Computed values

At the DFT-PBE level, ZnCo$_2$ [Fd$\bar{3}$m, no. 227] shows a net magnetization of 1.04 Bohr magnetons per atom.
At the r²SCAN+D4 level, Bi$_3$Sb [Pnma, no. 62] (orbitals: Bi Sb) shows a computed energy gap of a single layer in vacuum of 0.09 eV.
According to r²SCAN+rVV10, Tl$_2$SiCl$_6$ [P6$_3$mc, no. 186] has a net magnetization of 0.00 Bohr magnetons per atom.
According to DD-r²SCANH with spin-orbit coupling, BaHgO2 [P63/mmc] has a computed band gap of 5.10 eV.
According to DFT-r2SCAN, YPt2In [Fm-3m] has an E$_f$ of -0.99 eV per atom.
At the DFT-r2SCAN level, CrMo$_2$B$_6$ [P6/mmm, no. 191] shows a shear modulus of 174.9 GPa and a Young's modulus of 434 GPa.
According to vdW-DF-cx, magnesium borohydride [P$\bar{3}$m1, no. 164] has a net magnetization of 0.00 Bohr magnetons per atom.
According to DFT-r2SCAN, MoNaF$_4$ [P$\bar{1}$, no. 2] has a V/N of 13.2 Å^3/atom.
According to DFT-r2SCAN, CrMnLiF$_6$ [P$\bar{3}$1c, no. 163] has an E$_f$ of -3.08 eV per atom.
According to r²SCAN+rVV10, Mn$_2$ON [Cm, no. 8] has a net magnetization of 0.00 Bohr magnetons per atom.
In experiments on Zr2Si (I4/mcm), the formation enthalpy is -210 kJ/mol (298 K). According to DFT-r2SCAN, Zr2Si [Pnma] has an E$_f$ of -0.70 eV per atom.
At the PBEsol+DMFT at 600 K with a fixed double counting level, TiCo$_2$Ge [Fm$\bar{3}$m, no. 225] (double counting: fixed, kelvin: 600) shows a DMFT magnetic-ion character of the band-edge states (lesser of the two edge values, 0 if there is no gap or a broad band defines it) of 0.0 % and a site-averaged persistent magnetic moment μ_Co in DMFT of 0.5 μ_B.
According to DFT-r2SCAN, NaGeB3 [Cm] has a V/N of 12.4 Å^3/atom.
According to DFT-r2SCAN, Cr$_2$Mn$_2$NiSe$_6$ [R$\bar{3}$, no. 148] has a stabilisation of the most favourable collinear or non-collinear magnetic structure with respect to FM of 75 meV per magnetic atom.
According to r²SCAN+rVV10, TlNa$_4$Cl$_5$ [Cmcm, no. 63] has a net magnetization of 0.00 Bohr magnetons per atom.
According to r²SCAN+U+rVV10, α-MoCl3 [C2/m] has a sliding barrier ΔE$_{slide}$ of 1.06 meV/Å^2 and a sliding energy barrier (higher value if there are two interlayer gaps) of 1.06 meV/Å^2.
At the DFT-r2SCAN level, CaLa2B2N4 [Immm] shows a V/N of 14.1 Å^3/atom.
According to r²SCAN+rVV10, Ni$_4$CuO$_5$ [C2/m, no. 12] has a computed minimum direct energy gap of 0.99 eV.
At the DFT-r2SCAN level, Re2B3 [P63/mmc] shows a net magnetization of 0.00 Bohr magnetons per atom.
At the r²SCAN+rVV10 level, CaPdBi [Pnma] shows a computed band gap of 0.00 eV.
At the DFT-r2SCAN level, MnTlCl$_4$ [R$\bar{3}$, no. 148] shows a density ρ of 4.11 g cm⁻³, an E$_{hull}$ (compound itself excluded from the hull) of 5 meV/atom and a cohesive energy of 3.06 eV per atom.
According to r²SCAN+U, V$_8$Cr$_2$O$_{11}$ [P$\bar{1}$, no. 2] has a net magnetization of 0.00 Bohr magnetons per atom.
According to DFT-r2SCAN, Pb$_5$Ba$_3$O$_{12}$ [R3, no. 146] has a net magnetization of 0.00 Bohr magnetons per atom.
At the DFT-r2SCAN level, B2 YIr [Pm-3m] shows a bulk modulus of 137 GPa.